Calculated properties

DFT-LDA run on Hg3SSeTe (space group #4) finished: energy of mixing ΔE_mix (reference states: Hg3SSe2 and Hg3STe2, both in space group Cmc21) = 1.499 meV atom⁻¹